## TaON(11-1)/Ag2SiS3(001), coincidence cell 2
r2SCAN+rVV10 with HSE06 band edges results
VBM of TaON relative to Ag2SiS3: -1.20 eV
CBM of TaON relative to Ag2SiS3: -0.628 eV

## Bi2MgO6(101)/ZnPdF6(01-12)
r2SCAN+rVV10 results
work of separation: 0.844 J/m^2
d_min (film–substrate): 1.97 angstrom
dipole-induced potential shift at the interface: -1.86 eV